Computed values

With rev-vdW-DF2, we obtain for the band of the O-H stretch of OH bonded to Al (one mode per cell) at the reacting site after the step O-H* + HfCl4 → O-HfCl3* + HCl on hydroxylated α-Al2O3(1-102), with 4.1 terminal OH and 4.1 bridging OH per nm² (1.2 nm² cell) (remark: such values missed their lab check in r2SCAN+rVV10; the product may have lower forms) a harmonic vibrational wavenumber ν̃ of 3739 1/cm. With RPBE at r²SCAN's lattice, we obtain for a S-for-O substitution adjacent to a Zr-for-Si substitution in quartz (silicon(IV) oxide) in P3221 (charge +3, C1 symmetry, local vibrational mode: the only one, mainly a stretch of O-S, in a phonon gap) (remark: its lab check passed, but had no case like this; may lie within the host's longitudinal optical band) an ω_harm of 842 1/cm. With rev-vdW-DF2, we obtain for the band of the bend of NH bonded to two Si (mixed with the rock of CH3 bonded to N; 2 modes per cell) at the reacting site after the step N-H* + Hf(NMe2)4 → N-Hf(NMe2)3* + HNMe2 on β-Si3N4(10-10) covered with NH2 (4.5 nm⁻²) and NH (4.5 nm⁻²) (1.3 nm² cell) (remark: such values missed their lab check in r2SCAN+rVV10; the product may have lower forms) an intensity-weighted ⟨ν̃_harm⟩ of 1124 1/cm. With RPBE at r²SCAN's lattice, we obtain for Sn on a lattice site adjacent to H in an interstitial position in carbon in Fd-3m (charge +1, nearly C3v symmetry, local vibrational mode: the 2nd highest of 2, a bend or wag of H across its bond to C, 2-fold degenerate) an ω_harm of 1512 1/cm. With DFT (PBEsol), we obtain for N on S's site next to W on Mo's site in 2H-MoS2 in P63/mmc (2H polytype, at the measured lattice, charge 0, Cs symmetry, local vibrational mode: the highest of 3) an ω_harm of 599 1/cm. With DFT (r2SCAN), we obtain for B on Al's site next to Si on Al's site in wurtzite AlN in P63mc (charge 0, C1 symmetry, local vibrational mode: the highest of 3, mainly a stretch of N-Si) an ω_harm of 966 1/cm, an ω_harm (defect ²⁸Si → ³⁰Si) of 959 1/cm and a harmonic LVM frequency for ¹⁵N instead of ¹⁴N at one nitrogen located 1.69 Å from the defect silicon of 944 1/cm. With DFT (PBEsol), we obtain for the band of the bend of CH bonded to two C and two W (mixed with the bend of CH bonded to two C and W; the 5th highest in wavenumber of 5 such; one mode per cell) at the reacting site after the step RuCp2 → Ru(C5H5)* + C5H5* on bare W(110) (1.1 nm² cell) (remark: such values missed their lab check in r2SCAN+rVV10; the product may have lower forms) a harmonic vibrational wavenumber ν̃ of 718 1/cm. With HSE06 at r²SCAN's lattice, we obtain for a Li-for-Ga substitution adjacent to a Sc-for-Ga substitution in hexagonal gallium mononitride (charge -2, Cs symmetry, local vibrational mode: the 3rd highest of 9, mostly of atoms other than the defect's Li) (remark: may lie within the host's longitudinal optical band) an ω_harm of 760 1/cm. With DFT (PBEsol), we obtain for the band of the Si-O stretch of O bonded to Ga and Si (mixed with the Ga-O stretch of O bonded to Ga and Si; one mode per cell) at the reacting site after the step O-H* + SiH3(NiPr2) → O-SiH3* + HNiPr2 on amorphous InGaZnO4 with 6.9 OH per nm² (1.2 nm² cell) (remark: such values missed their lab check in r2SCAN+rVV10; one small patch, and a learned potential made the glass; the product may have lower forms) a harmonic vibrational wavenumber ν̃ of 981 1/cm. With r²SCAN+rVV10, we obtain for the band of the antisymmetric Hf-O stretch of O bonded to two Hf (mixed with the antisymmetric Hf-O stretch of OH bonded to two Hf; one mode per cell) at the reacting site after the step O-H* + O-HfCl3* → (O)2HfCl2* + HCl (earlier: HfCl4 binds at O-H and loses Cl as HCl) on amorphous HfO2 with 6.7 OH per nm² (1.2 nm² cell) (remark: such values missed their lab check in r2SCAN+rVV10; one small patch, and a learned potential made the glass; the product may have lower forms) a harmonic vibrational wavenumber ν̃ of 659 1/cm. With HSE06-D3(BJ), we obtain for the band of the O-H stretch of hydrogen-bonded OH bonded to two Zr (4 modes per cell) on hydroxylated m-ZrO2(001) (7.5 μ-OH per nm²) (1.1 nm² cell) (remark: such values missed their lab check in r2SCAN+rVV10) an intensity-weighted ⟨ν̃_harm⟩ of 3654 1/cm. With r²SCAN+rVV10, we obtain for the band of the antisymmetric deformation of CH3 bonded to Si (2 modes per cell) at the reacting site after the step SiH3CH3(g) → SiH2CH3* + H* (at the two atoms of one dimer (bare Si and bare Si)) on Si0.5Ge0.5(001)-2×1 (clean) (2.5 nm² cell) (remark: the product may have lower forms) an intensity-weighted ⟨ν̃_harm⟩ of 1441 1/cm and a harmonic freq. (deuterated, H → D) of 1040 1/cm. Calculations on Al on La's site next to N on O's site in hexagonal La2O3 in P-3m1 (charge +2, at a 4-fold site of O, C1 symmetry, local vibrational mode: the 3rd highest of 5, mainly a stretch of O-Al) with HSE06 at r²SCAN's lattice (remark: its lab check passed, but had no case like this) yield an ω_harm of 695 1/cm. Calculations on the band of the wag of H bonded to Mo and Si (the lower in wavenumber of 2 such; one mode per cell) at the reacting site before the step SiH2Cl* → SiH2* + Cl* (earlier: SiH2Cl2 dissociates at its bond to Cl) on pristine Mo(110) slab (1.1 nm² cell) with r²SCAN+rVV10 (remark: such values missed their lab check in r2SCAN+rVV10) yield a harmonic vibrational wavenumber ν̃ of 412 1/cm and a harmonic freq. (deuterated, H → D) of 305 1/cm. With rev-vdW-DF2, we obtain for the band of the Ge-H stretch of GeH bonded to three Si (2 modes per cell) at the reacting site before the step H* + H* → H2(g) (at two neighbouring top atoms (Ge-H and Ge-H)) on H-covered Si(111) (1.2 nm² cell) an intensity-weighted ⟨ν̃_harm⟩ of 1974 1/cm. With PBEsol at r²SCAN's lattice, we obtain for a N-for-O substitution adjacent to a Ta-for-Hf substitution in ordered Hf0.5Zr0.5O2 in Pc (polar orthorhombic phase, Hf and Zr in alternate (001) planes, charge +2, at a 3-fold site of O, C1 symmetry, local vibrational mode: the only one) (remark: its lab check passed, but had no case like this; may lie within the host's longitudinal optical band) an ω_harm of 819 1/cm. With HSE06 at r²SCAN's lattice, we obtain for a S-for-C substitution adjacent to Si on the C site in 4H-carborundum (4H polytype, charge 0, C1 symmetry, local vibrational mode: the 3rd highest of 3, in a phonon gap) (remark: its lab check passed, but had no case like this) an ω_harm of 654 1/cm. With rev-vdW-DF2, we obtain for the band of the antisymmetric B-H stretch of BH2 bonded to Si (one mode per cell) at the reacting site after the step BH3(g) → BH2* + H* (at the two atoms of one dimer (bare Si and bare Si)) on Si0.25Ge0.75(001)-2×1 (clean) (2.5 nm² cell) (remark: the product may have lower forms) a harmonic vibrational wavenumber ν̃ of 2588 1/cm. Calculations on the band of the skeletal bend at O bonded to Al, C and Ru (mixed with the skeletal bend at Al bonded to C, O and three Ru; rock of CH3 bonded to C; the lower in wavenumber of 2 such; one mode per cell) at the reacting site after the step AlMe2(OiPr) → AlMe(OiPr)* + Me* on pristine Ru(0001) slab (1.0 nm² cell) with r²SCAN+rVV10 (remark: such values missed their lab check in r2SCAN+rVV10; the product may have lower forms) yield a harmonic vibrational wavenumber ν̃ of 427 1/cm and a harmonic freq. (deuterated, H → D) of 386 1/cm. Calculations on the band of the antisymmetric Ti-Cl stretch of Cl bonded to Rh and Ti (one mode per cell) at the reacting site before the step TiCl3* → TiCl2* + Cl* (earlier: TiCl4 dissociates at its bond to Cl) on bare Rh(111) (1.0 nm² cell) with DFT (PBEsol) (remark: such values missed their lab check in r2SCAN+rVV10) yield a harmonic vibrational wavenumber ν̃ of 367 1/cm. With RPBE at r²SCAN's lattice, we obtain for a Ca vacancy adjacent to H in an interstitial position in calcium difluoride in Fm-3m (charge -1, C2v symmetry, local vibrational mode: the 2nd highest of 4, an asymmetric F-H-F stretch) a vibrational wavenumber in the harmonic approximation using a cell with 72 sites and a single k point of 1342 1/cm. Calculations on N on O's site next to interstitial H in alpha-quartz GeO2 in P3121 (charge +1, C1 symmetry, local vibrational mode: the highest of 3, mainly a stretch of N-H) with HSE06 at r²SCAN's lattice yield an ω_harm of 3285 1/cm. With DFT (r2SCAN), we obtain for a P-for-Se substitution adjacent to a W vacancy in 2H-tungsten(IV) selenide in P63/mmc (2H polytype, at the measured lattice, charge -1, Cs symmetry, local vibrational mode: the 2nd highest of 2) (remark: the ground state's spin is unsure) an ω_harm of 334 1/cm. Calculations on N on Ge's site next to interstitial O in diamond-cubic Ge in Fd-3m (at the measured lattice, charge +1, Cs symmetry, local vibrational mode: the highest of 5, an asymmetric Ge-O-Ge stretch) with DFT (r2SCAN) yield an ω_harm of 850 1/cm, a vibrational wavenumber in the harmonic approximation using a cell with 64 sites and a single k point of 856 1/cm and a harmonic wavenumber after ¹⁶O → ¹⁸O isotopic substitution of the defect's oxygen of 806 1/cm. With rev-vdW-DF2, we obtain for the band of the antisymmetric C-H stretch of CH3 bonded to Ir (2 modes per cell) at the reacting site after the step Pt(MeCp)Me3 → Pt(MeCp)Me2* + Me* on bare Ir(111) (1.0 nm² cell) (remark: such values missed their lab check in r2SCAN+rVV10; other bonds also changed, which the equation doesn't show; the product may have lower forms) an intensity-weighted ⟨ν̃_harm⟩ of 3004 1/cm.